Computed values

## tetragonal TaTiN [P4/nmm]
HSE06 results
remark: doubtful: it includes the strain energy of another functional's geometry
formation enthalpy: -0.9 eV/atom

## cubic MgRuIrSn [F-43m]
r2SCAN results
C44: 115.8 GPa
Poisson's ratio (Hill): 0.266
polycrystalline longitudinal elastic wave velocity v_l: 5.321 km s⁻¹
transverse sound velocity v_t of the polycrystalline aggregate: 3.006 km s⁻¹
θ_D from the mean sound velocity: 398.7 K